When a single Mo adatom on Ru(0001) with Pt in a quarter of its top layer is calculated with r2SCAN+rVV10 (remark: the added element's arrangement is assumed), the d(ad–Ru), shortest, most stable site is 2.33 angstrom, the adatom z coordinate at its ground-state site, with the clean surface's topmost atom at z = 0 is 1.55 angstrom, the Bader partial charge at the energetically preferred site is 0.58 e and the adatom local spin magnetic moment, magnitude, by Hirshfeld analysis at the energetically most favorable site is 0.00 μB.
We ran transition-state theory on HSE06-D3(BJ)//r2SCAN+rVV10 on the reaction H2(g) + CH3* → H* + CH4(g) (exchange with a surface group; the molecule's H atom bonds to the surface group's C atom, and the rest of the molecule stays on the surface) at a surface In atom on H-passivated InN(0001), except at the reaction site (0.75 ML H coverage, H on an adjacent In, 1.30 nm² surface cell) (remark: not checked against measurements) and found that its log10 of the reaction rate per free site in s⁻¹ from the gas at 1 Torr and 400 °C is -2.8, its log10 of the reaction rate per free site in s⁻¹ from the gas at 1 Torr and 550 °C is -1.8 and its log10 of the reaction rate per free site in s⁻¹ from the gas at 1 Torr and 700 °C is -1.0.
We ran r2SCAN+rVV10 on a C atom (bonded to 2 H, N and C; one of 4 alike) of intact adsorbed Hf(NEtMe)4 on pristine (0001) facet of α-phase Al₂O₃ (coverage 0.73 × 10¹⁴ cm⁻²) and found that its length of the shortest carbon–hydrogen bond is 1.09 angstrom, its maximum C–H bond length is 1.10 angstrom, its internuclear distance of the carbon-nitrogen bond is 1.49 angstrom, its C–C bond length is 1.53 angstrom and its vertical offset Δz from the highest non-H atom of the pre-adsorption surface is 2.9 angstrom.
We ran r2SCAN+rVV10 on ZrCl4 adsorbed on bare AlN(10-10) (coverage 1.08 per nm², intact) and found that its shortest Cl_ads–Al_surf bond distance is 2.28 angstrom, its shortest Zr_ads–N_surf bond distance is 2.09 angstrom and its largest Zr-Cl bond length change, adsorbed minus free molecule is 0.365 angstrom.